With SevenNet-0+D3(BJ) (machine-learned potential), we obtain for hexagonal LiBa2AgP2 in #187 a single-crystal elastic constant C44 of 19.22 GPa, a Poisson's ratio from the Hill-averaged bulk and shear moduli of 0.310, a longitudinal sound speed in the polycrystalline material of 4.141 km/s, a S-wave velocity of the polycrystalline material of 2.174 km/s and a θ_D from the mean sound velocity of 246.9 K. With PET-OMAD-S (machine-learned potential), we obtain for rhombohedral In4GaAsSb4 in #160 a single-crystal elastic constant C44 of 19.22 GPa, a Poisson's ratio from the Hill-averaged bulk and shear moduli of 0.292, an empirically predicted hardness H_V of 3.244 GPa, a longitudinal sound speed in the polycrystalline material of 3.601 km/s, a S-wave velocity of the polycrystalline material of 1.951 km/s and a θ_D from the mean sound velocity of 204.0 K.